| Formula | Space group | Case | Theory | Remark | Result |
|---|---|---|---|---|---|
| tetragonal (P42/nmc) HfO₂ doped with W on 12.5% of the cation sites and charge-compensating vacancies on 6.25% of the cation sites | - | fully relaxed Hf₂₆W₄O₆₄ supercell, one special quasi-random structure | r2SCAN+rVV10 | the tetragonal cell is distorted, and is tetragonal only on average | average Bader charge of W 3.13 e; average Bader charge of Hf 2.74 e; average Bader charge of O -1.31 e |
| WC | P-6m2 | - | DFT-r2SCAN | - | average Bader charge of W 1.43 e; average Bader charge of C -1.43 e |